| Compound | Space group | Method | Result |
|---|---|---|---|
| Mn1 S6 Ta2 | C2/m | r2SCAN+rVV10 | Mn RMS displacement per axis at 298 K 0.098 Å; Ta RMS displacement per axis at 298 K 0.080 Å; S RMS displacement per axis at 298 K 0.090 Å |
| vanadium(III) oxybromide | Pmmn | r2SCAN+U+rVV10 | V RMS displacement per axis at 298 K 0.078 Å; O RMS displacement per axis at 298 K 0.084 Å; Br RMS displacement per axis at 298 K 0.120 Å |
| Au1 Ba2 Se1 | Pmmn | r2SCAN+rVV10 | Ba RMS displacement per axis at 298 K 0.120 Å; Au RMS displacement per axis at 298 K 0.136 Å; Se RMS displacement per axis at 298 K 0.119 Å |
| Cu2 P1 Ti1 | I41/amd | DFT (r2SCAN) | Ti RMS displacement per axis at 298 K 0.067 Å; Cu RMS displacement per axis at 298 K 0.077 Å; P RMS displacement per axis at 298 K 0.065 Å |
| Ge1 In2 Te1 | I-42d | r2SCAN+rVV10 | In RMS displacement per axis at 298 K 0.132 Å; Ge RMS displacement per axis at 298 K 0.123 Å; Te RMS displacement per axis at 298 K 0.116 Å |
| Ge1 P4 Si1 Zn2 | I-4 | DFT (r2SCAN) | Zn RMS displacement per axis at 298 K 0.092 Å; Ge RMS displacement per axis at 298 K 0.077 Å; Si RMS displacement per axis at 298 K 0.076 Å; P RMS displacement per axis at 298 K 0.078 Å |
| Cd3TeSe2 | Fdd2 | r2SCAN+rVV10 | Cd RMS displacement per axis at 298 K 0.154 Å; Te RMS displacement per axis at 298 K 0.136 Å; Se RMS displacement per axis at 298 K 0.133 Å |
| hexagonal gallium nitride | - | DFT (r2SCAN) | Ga RMS displacement per axis at 298 K 0.058 Å; N RMS displacement per axis at 298 K 0.061 Å |
| thulium dihydride | Fm-3m | DFT (r2SCAN) | Tm RMS displacement per axis at 298 K 0.070 Å; H RMS displacement per axis at 298 K 0.134 Å |
| strontium indate | Fd-3m | DFT (r2SCAN) | Sr RMS displacement per axis at 298 K 0.087 Å; In RMS displacement per axis at 298 K 0.078 Å; O RMS displacement per axis at 298 K 0.091 Å |
| Tl2PbCu(NO2)6 | Fmmm | DFT (r2SCAN) | Tl RMS displacement per axis at 298 K 0.206 Å; Pb RMS displacement per axis at 298 K 0.115 Å; Cu RMS displacement per axis at 298 K 0.116 Å; N RMS displacement per axis at 298 K 0.132 Å; O RMS displacement per axis at 298 K 0.162 Å |
| Ca2 O6 Sb1 Y1 | R-3 | DFT (r2SCAN) | Ca RMS displacement per axis at 298 K 0.092 Å; Y RMS displacement per axis at 298 K 0.063 Å; Sb RMS displacement per axis at 298 K 0.054 Å; O RMS displacement per axis at 298 K 0.091 Å |
| Ga3 O7 P1 | R3m | DFT (r2SCAN) | Ga RMS displacement per axis at 298 K 0.066 Å; P RMS displacement per axis at 298 K 0.067 Å; O RMS displacement per axis at 298 K 0.092 Å |
| manganese | P4132 | DFT (r2SCAN) | Mn RMS displacement per axis at 298 K 0.079 Å |
| MgGaAlTe4 | I-4 | r2SCAN+rVV10 | Mg RMS displacement per axis at 298 K 0.132 Å; Ga RMS displacement per axis at 298 K 0.123 Å; Al RMS displacement per axis at 298 K 0.115 Å; Te RMS displacement per axis at 298 K 0.118 Å |
| tetragonal spinel magnesium manganite | - | r2SCAN+U | Mg RMS displacement per axis at 298 K 0.073 Å; Mn RMS displacement per axis at 298 K 0.067 Å; O RMS displacement per axis at 298 K 0.075 Å |